r2SCAN gives TlHg₃Ba (I4mm, No. 107) a ρ_calc of 10.36 g/cc, a cohesive energy per atom of 1.47 eV per atom and a N(E_F) of 0.53 per eV per atom.